Calculated properties

hydrogen-occupied oxygen vacancy (one H) in a-In-Si-Zn-O, metal atomic ratio In:Si:Zn = 3:1:2, H attached to Zn (1.60 Å) and a second Zn (1.76 Å), 2.58 Å from the closest O, charge state q = -1 / DFT-r2SCAN (remark: a learned potential made the glass; this method's wavenumbers just missed their lab check) / highest harmonic wavenumber of H: 1637 cm-1 / Bader charge of H: -0.43 e
hexagonal gallium nitride, complex of a beryllium substitutional on gallium and a phosphorus substitutional on nitrogen, charge +1, atom: Be with 3 N at 1.68 to 1.73 Å and 1 P at 2.14 Å, part of the defect / DFT-r2SCAN / Bader charge of Be (ground state): 1.68 e
V_O + S near the interface of a-SiO2 on a-InGaZnO4, at a depth of 1.3 Å in amorphous InGaZnO4 from interface 1 / DFT-HSE06 (remark: one site in one model; a lower structure may be missing; the passivant doesn't stay bonded at the defect; includes a wider rearrangement of the stack; an unsure charge correction; its depth differs with its charge; not checked against measurements) / binding energy (positive if bound) relative to a free S atom (Fermi level at the VBM of amorphous InGaZnO4): 10.88 eV / binding energy (positive if bound) relative to a free S atom (Fermi level at mid-gap of amorphous InGaZnO4): 5.63 eV
exchange reaction SnH3Cl(g) + BH3(g) → SnH4(g) + BH2Cl(g) / transition-state theory with Eckart tunneling on ωB97M-V//ωB97X-D3(BJ) (remark: not checked against measurements; overstated, as the saddle lies below the reactants) / log10 of the reaction probability per collision (100 °C, high-pressure limit): -4.8 / log10 of the reaction probability per collision (200 °C, high-pressure limit): -4.6 / log10 of the reaction probability per collision (300 °C, high-pressure limit): -4.4 / log10 of the reaction probability per collision (400 °C, high-pressure limit): -4.3
Ta2C (space group P-3m1), interstitial Cl, another low site, Cl takes a site of C and pushes that atom out, Cl next to 6 Ta, host C displaced off the lattice sites, 0.01 Å from the nearest ideal C site / DFT-r2SCAN (remark: rough, from a coarse k-mesh) / relaxation volume: 12.1 Å³
clean rutile TiO2(110) slab, ordered monolayer of the thiol C11H24S (R-SH → RS* + H*, R = undecyl, H* on a surface anion), molecules packed at 3.49 per nm², 2 to a cell / BEEF-vdW on rev-vdW-DF2 geometries (remark: not checked against measurements; sensitive to the slab's thickness; protons moved, so the layer isn't quite the equation's product) / reaction energy per molecule (from the uncoated surface and the gas, negative if favourable): -0.90 eV
Cl on O's site in amorphous In-Ga-Zn oxide (In:Ga:Zn = 3:2:1), mean over sites / HISS + transition-state theory with r2SCAN prefactors (remark: a learned potential made the glass; not checked against measurements; a lower hop is often missed; one hop doesn't show how mobile it is) / log10 of the lowest-barrier hop's rate per second (charge +1, Cl moves to another place, at 100 °C): -13.3 / log10 of the lowest-barrier hop's rate per second (charge +1, Cl moves to another place, at 250 °C): -5.7 / log10 of the lowest-barrier hop's rate per second (charge +1, Cl moves to another place, at 400 °C): -1.4
chlorine diffusion along the (10-11)[1-210] symmetric tilt grain boundary in hexagonal close-packed ruthenium / DFT-r2SCAN (remark: this method missed its lab check) / energy of the substitutional Cl above the most stable state of Cl there: 0.00 eV / energy of the pair of substitutional Cl and a vacancy on Ru sites above the most stable state of Cl there: 0.63 eV / energy of the Cl interstitial or interstitialcy above the most stable state of Cl there: 1.67 eV